formula  system  theory  minimum adsorbate–surface H–Mo distance [Å]
atomic hydrogen adsorbed on molybdenum (110) with CO preadsorbed at 12.5 per nm²  cell cross-section 1.12 nm^2  rev-vdW-DF2  1.84